With HSEsol, we obtain for a (100) slab of sodium zinc antimonide (approx. thickness 9 Å, Mg instead of the outermost Zn) an E_vac − E_CBM of 2.98 eV. Calculations on a (110) slab of indium monoantimonide (approx. thickness 9 Å, P instead of the outermost Sb) with PBEsol+D3(BJ) yield an E_vac − E_CBM of 4.22 eV.